Calculations on a Si atom (bonded to 1 H at 1.48 Å, 2 Si at 2.32 to 2.33 Å and 1 Ge at 2.38 Å; bonded to the added H; 1.6 Å into the Si0.75Ge0.25 from the Si0.75Ge0.25/SiO2 interface at the channel's upper face) at a Si vacancy with added 2 H (charge 0; 2.5 Å into the Si0.75Ge0.25 from the Si0.75Ge0.25/SiO2 interface at the channel's upper face) in a stack of HfO₂/SiO₂ on Si₀.₇₅Ge₀.₂₅(001) pseudomorphically strained to Si with HSE06 ΔSCF (remark: atoms' shifts narrowly missed their lab check; one small model of the interface; the alloy is an ordered stand-in; the frozen core made Si's shifts 12% too large in test molecules) yield a Si 2p core-level shift relative to the mean binding energy inside defect-free Si₀.₇₅Ge₀.₂₅ of -0.14 eV.
Calculations on a Si atom (bonded to 3 Si at 2.34 to 2.39 Å and 1 P at 2.35 Å; bonded to the added P; 2.4 Å into the Si from the interface) at P on Si's site with added H (charge +2; 2.7 Å into the Si from the interface) in a stack of SiO2 on Si(001) with PBEsol ΔSCF on HSE06 geometries (remark: atoms' shifts narrowly missed their lab check; one small model of the interface; the frozen core made Si's shifts 12% too large in test molecules) yield a XPS binding-energy shift of Si 2p from the same atom's defect-free value of 0.98 eV, an initial-state contribution to the Si 2p core-level shift relative to the same atom without the defect of 1.13 eV and a ΔE_B^final(Si 2p), screening term only, vs. the same atom without the defect of -0.15 eV.
Calculations on a Si atom (bonded to 4 O at 1.62 to 1.86 Å; 2.3 Å from the defect's centre; 1.9 Å into the amorphous SiO2 from the interface) at an O vacancy (charge +2; 2.0 Å into the amorphous SiO2 from the interface) in a stack of SiO₂/4H-SiC(112̄0) with HSE06 ΔSCF (remark: atoms' shifts narrowly missed their lab check; one small model of the interface; atoms move off their sites; the frozen core made Si's shifts 12% too large in test molecules; includes this model's interface dipole) yield a Si 2p CLS vs. the mean BE inside defect-free 4H-SiC of 4.29 eV.
With r²SCAN ΔSCF on HSE06 geometries, we obtain for a Si atom (bonded to 2 O at 1.64 to 1.67 Å, 1 N at 1.79 Å and 1 Ga at 2.48 Å; 1.4 Å from the defect's centre; 1.1 Å into the amorphous SiO2 from the interface at the N face (000-1) of GaN) at an O vacancy (charge 0; 1.7 Å into the amorphous SiO2 from the interface at the N face (000-1) of GaN) in a stack of SiO₂ on polar GaN surfaces (remark: atoms' shifts narrowly missed their lab check; one small model of the interface; the frozen core made Si's shifts 12% too large in test molecules) a Si 2p XPS peak shift toward higher binding energy from the average position inside the amorphous SiO₂ before the defect is introduced of -1.09 eV.